Simulation summary

* BaNi₂As₂ [P3̄m1, trigonal]: HSE06 density of states within about 0.2 eV of the Fermi level 0.424 states/eV per atom
* InGa₃As₂Bi₂ [Amm2, orthorhombic]: HLE17 density of states within about 0.2 eV of the Fermi level 0.043 states/eV per atom
* SrAgZn₂In [Imm2, orthorhombic]: LDA density of states within about 0.2 eV of the Fermi level 0.529 states/eV per atom
* B19 WIr, -0.8% (001) biaxial strain: r2SCAN+SOC density of states within about 0.2 eV of the Fermi level 0.603 states/eV per atom, mean Fermi velocity 5.380 10⁵ m/s, energy relative to the unstrained cell 4.641 meV/atom, mean in-plane stress, positive in tension -6.334 GPa
* In2GaTe2Se [P-3m1], +1.5% biaxial strain in the (11-20) plane: r2SCAN+SOC (remark: doubtful) density of states within about 0.2 eV of the Fermi level 0.411 states/eV per atom
* SrIr₂B₂N [I4/mmm, tetragonal], under 5 GPa pressure: HSE06 density of states within about 0.2 eV of the Fermi level 0.207 states/eV per atom
* Ta₂NbAsP₂ [Amm2, orthorhombic], -3% axial strain in the [001] direction: r2SCAN density of states within about 0.2 eV of the Fermi level 0.142 states/eV per atom, energy relative to the unstrained cell 10.54 meV/atom, uniaxial stress, positive in tension -6.736 GPa
* Mg2Si [P-62m]: LDA density of states within about 0.2 eV of the Fermi level 0.248 states/eV per atom